Computed values

Compound  Symmetry  Case  Functional  Remark  Result
Co15FeNb16Si16  I-43m, No. 217  -  PBEsol+DMFT  -  largest lasting moment of a d shell in the paramagnet 0.495 μB; largest instantaneous moment of a d shell 1.700 μB
MoIr3O8  R-3  -  PBEsol+DMFT  -  largest lasting moment of a d shell in the paramagnet 0.502 μB; largest instantaneous moment of a d shell 1.731 μB
χ-Co3W  -  gallium at the cobalt position (GaCo), 8.33% Ga  PBEsol+DMFT  -  largest lasting moment of a d shell in the paramagnet 0.233 μB; largest instantaneous moment of a d shell 1.466 μB
Co4TiZrSc2  P4/mmm, No. 123  -  PBEsol+DMFT  -  largest lasting moment of a d shell in the paramagnet 0.335 μB; largest instantaneous moment of a d shell 1.619 μB; mass enhancement of the quasiparticles 1.514
Ni2As  Fm-3m, No. 225  -  PBEsol+DMFT  -  largest lasting moment of a d shell in the paramagnet 0.099 μB; largest instantaneous moment of a d shell 1.003 μB
TiBr2  C2/m  -  PBEsol+DMFT  -  largest lasting moment of a d shell in the paramagnet 0.291 μB; largest instantaneous moment of a d shell 1.615 μB
Pd9Mn2Y  P4/mmm, No. 123  lithium at the palladium position (LiPd) (site 2 of 4), 1 in 18  PBEsol+DMFT  not the ground state  largest lasting moment of a d shell in the paramagnet 4.055 μB; largest instantaneous moment of a d shell 4.139 μB
Rh2CoAl  P3m1  (11-20) surface, 4.0 Å film  PBEsol+DMFT  -  largest lasting moment of a d shell in the paramagnet 1.298 μB; largest instantaneous moment of a d shell 1.761 μB; mass enhancement of the quasiparticles 2.605
HgMnO3  R-3  neutral Hg-on-Mn antisite, 40-atom cell  PBEsol+DMFT  -  largest lasting moment of a d shell in the paramagnet 2.910 μB; largest instantaneous moment of a d shell 3.122 μB
PtFeMnTi (1 1 0)  F-43m, No. 216  4.2 Å film  PBEsol+DMFT  -  largest lasting moment of a d shell in the paramagnet 3.544 μB; largest instantaneous moment of a d shell 3.700 μB
TlNiGaF6  P312  -  PBEsol+DMFT  -  largest lasting moment of a d shell in the paramagnet 1.934 μB; largest instantaneous moment of a d shell 1.951 μB
RhMnTiHf  P4mm, No. 99  -  PBEsol+DMFT  -  largest lasting moment of a d shell in the paramagnet 0.111 μB; largest instantaneous moment of a d shell 1.793 μB; mass enhancement of the quasiparticles 1.153
Ti2TaC3  P-3m1, No. 164  nitrogen at the carbon position (NC) (next to 3 Ta and 3 Ti), 1 in 12  PBEsol+DMFT  -  largest lasting moment of a d shell in the paramagnet 0.014 μB; largest instantaneous moment of a d shell 1.506 μB
AgCuF3  Pnma  (001) surface, 11.0 Å film  PBEsol+DMFT  -  largest lasting moment of a d shell in the paramagnet 0.964 μB; largest instantaneous moment of a d shell 0.984 μB
CuLaO3  R-3c, No. 167  aluminum at the copper position (AlCu), 1 in 8  PBEsol+DMFT  -  largest lasting moment of a d shell in the paramagnet 0.368 μB; largest instantaneous moment of a d shell 0.982 μB
IrCr5  P4/mmm, No. 123  nickel at the iridium position (NiIr), 1 in 4  PBEsol+DMFT  -  largest lasting moment of a d shell in the paramagnet 1.081 μB; largest instantaneous moment of a d shell 2.353 μB
Ba2LaRuO6  R-3  V substituting for Ru, 1 in 4  PBEsol+DMFT  not the ground state  largest lasting moment of a d shell in the paramagnet 2.391 μB; largest instantaneous moment of a d shell 2.705 μB
Cr2As  P4/nmm  (001) surface, 18.7 Å film  PBEsol+DMFT  -  largest lasting moment of a d shell in the paramagnet 2.051 μB; largest instantaneous moment of a d shell 2.730 μB
VTi3C2N2  C2/m, No. 12  -  PBEsol+DMFT  -  largest lasting moment of a d shell in the paramagnet 0.514 μB; largest instantaneous moment of a d shell 1.805 μB; mass enhancement of the quasiparticles 1.384
SnZnRh4Sc2  R-3m, No. 166  -  PBEsol+DMFT  -  largest lasting moment of a d shell in the paramagnet 0.032 μB; largest instantaneous moment of a d shell 1.147 μB
VCdO3  Pnma, No. 62  -  PBEsol+DMFT  -  largest lasting moment of a d shell in the paramagnet 0.998 μB; largest instantaneous moment of a d shell 1.583 μB
Fe2CoAl  Pmmm  -  PBEsol+DMFT  -  largest lasting moment of a d shell in the paramagnet 2.250 μB; largest instantaneous moment of a d shell 2.560 μB
V2MgO4  I41/amd, No. 141  -  PBEsol+DMFT  not the ground state  largest lasting moment of a d shell in the paramagnet 1.923 μB; largest instantaneous moment of a d shell 2.142 μB
AlPtFeHf  F-43m, No. 216  neutral hafnium vacancy defect (VHf), 32-atom cell  PBEsol+DMFT  -  largest lasting moment of a d shell in the paramagnet 2.413 μB; largest instantaneous moment of a d shell 2.624 μB
dicobalt nitride  Pbcn, No. 60  -  PBEsol+DMFT  -  largest lasting moment of a d shell in the paramagnet 0.290 μB; largest instantaneous moment of a d shell 1.533 μB
CaFeSbO5  C2/c  neutral Fe vacancy, 32-atom cell  PBEsol+DMFT  -  largest lasting moment of a d shell in the paramagnet 4.593 μB; largest instantaneous moment of a d shell 4.629 μB
CrTiP8  C2, No. 5  -  PBEsol+DMFT  -  largest lasting moment of a d shell in the paramagnet 0.698 μB; largest instantaneous moment of a d shell 2.007 μB; mass enhancement of the quasiparticles 1.508
Mn6CaAs4  P-6m2, No. 187  neutral calcium antisite on the arsenic site (CaAs) (9-fold site), 33-atom cell  PBEsol+DMFT  not the ground state  largest lasting moment of a d shell in the paramagnet 3.341 μB; largest instantaneous moment of a d shell 3.528 μB
Al3Mn2Si2 (0 1 0)  Cm, No. 8  6.0 Å film  PBEsol+DMFT  -  largest lasting moment of a d shell in the paramagnet 2.424 μB; largest instantaneous moment of a d shell 2.876 μB
L12 Co3Ta  -  antimony at the tantalum position (SbTa), 1 in 8  PBEsol+DMFT  -  largest lasting moment of a d shell in the paramagnet 0.230 μB; largest instantaneous moment of a d shell 1.447 μB
NiYSiN  P4/nmm, No. 129  -  PBEsol+DMFT  -  largest lasting moment of a d shell in the paramagnet 0.060 μB; largest instantaneous moment of a d shell 0.976 μB; mass enhancement of the quasiparticles 1.133
CrAg2O2  P-3m1, No. 164  neutral oxygen vacancy defect (VO), 35-atom cell  PBEsol+DMFT  -  largest lasting moment of a d shell in the paramagnet 3.053 μB; largest instantaneous moment of a d shell 3.216 μB